When GeHgIn$_2$P$_4$ (P$\bar{4}$2m, no. 111) is calculated with PBEsol, the volume per atom is 23.8 Å³/atom.
When a (20$\bar{2}$1)-oriented surface of GaPd$_3$ (P6$_3$/mmc, no. 194) is calculated with r2SCAN, the surface energy per unit area is 1.36 J/m2.
When double perovskite Ba$_2$CdO$_6$W is calculated with r2SCAN, the mass per unit volume is 7.57 g/cc, the ΔE vs. competing phases is -31 meV per atom and the cohesive energy (E$_{coh}$) is 5.64 eV atom⁻¹.
We ran the study of a magnetic slab (r²SCAN) on LiMn$_2$Si (F$\bar{4}$3m, no. 216) and found that its surface moment enhancement Δm of the element with the largest magnetic moment is 0.33 μB.
We ran r²SCAN+rVV10 on AsPtSb (Pbca, no. 61) and found that its ΔE$_f$ is -0.53 eV atom⁻¹.
We ran r²SCAN+U on CaNiFeO(PO4)2 (Pnma) (remark: the magnetic order is undecided) and found that its net spin moment is 0.29 μ_B/atom.
We ran r2SCAN on Ru$_3$W (P$\bar{6}$m2, no. 187) and found that its mass per unit volume is 14.32 g/cc, its ΔE vs. competing phases is 131 meV per atom, its cohesive energy (E$_{coh}$) is 6.63 eV atom⁻¹ and its density of states at the Fermi level is 0.98 per eV per atom.
We ran r2SCAN on a (210)-oriented surface of cubic Laves phase Be$_2$Cu and found that its surface energy per unit area is 2.56 J/m2.
We ran r²SCAN+U on CoNbO$_6$Sr$_2$ (Fm$\bar{3}$m, no. 225) and found that its mass per unit volume is 5.99 g/cc and its ΔE vs. competing phases is -18 meV per atom.
When MoPd$_2$S$_{16}$W$_3$Zn$_2$ (Cmm2, no. 35) (gap: G0W0, wavelength: 589, thickness: 500) is calculated with r²SCAN+rVV10 with independent particles and G0W0's gap, where absorption reaches 1 per μm (remark: by direct transitions alone, 0.53 eV above the indirect gap), the photon energy at α = 1 × 10⁴ cm⁻¹ is 2.78 eV.
We ran r²SCAN+D4 on V2O5 (I4/m) and found that its B$_0$ is 49 GPa. In the lab, V2O5 (Pmmn) shows a bulk modulus of 50 GPa.
When AlPSeZn (Pmn2$_1$, no. 31) is calculated with r2SCAN, the volume per atom is 21.5 Å³/atom.
We ran r2SCAN on Mg$_4$NiO$_5$ (Fdd2, no. 43) and found that its G is 70 GPa and its Young modulus is 184 GPa.
When F$_{12}$Li$_3$Na$_3$Nb$_2$ (Ia$\bar{3}$d, no. 230) is calculated with r2SCAN, the volume per atom is 12.4 Å³/atom.
When Ca$_2$HfMgO$_8$Sc$_2$ (P2$_1$/c, no. 14) is calculated with r2SCAN, the ΔE$_f$ is -3.54 eV atom⁻¹.
When AsTe$_3$ (R$\bar{3}$m, no. 166) is calculated with r²SCAN+rVV10, the volume per atom is 29.5 Å³/atom.
We ran r2SCAN on InTe (indium(II) telluride) (C2/m, no. 12) and found that its net spin moment is 0.00 μ_B/atom.
When NaNbTe₂ (P6̄m2, hexagonal) is calculated with r²SCAN+rVV10, the volume per atom is 25.3 Å³/atom.
When Al$_2$GaN$_3$ (P3m1, no. 156) is calculated with r2SCAN, the net spin moment is 0.00 μ_B/atom.
When a neutral O vacancy in PtTiO4 (Cmmm) is calculated with r2SCAN, the ΔM$_{tot}$ per vacancy is 0.00 μB.
We ran r2SCAN on N$_8$Ti$_7$ (P$\bar{3}$m1, no. 164) and found that its ΔE$_f$ is -1.68 eV atom⁻¹.
We ran r2SCAN on a (011)-oriented surface of NSiZr$_3$ (Cmcm, no. 63) and found that its workfunction is 3.56 eV.
We ran r²SCAN+rVV10 on a (110)-oriented surface of AgCuPd$_2$ (P4/mmm, no. 123) and found that its workfunction is 4.92 eV.
When AlP (P42/mnm) is calculated with GW (G0W0@r²SCAN), the calculated band gap is 2.89 eV. Measurements on AlP (phase not stated) find a band gap of 2.45 eV (approximate).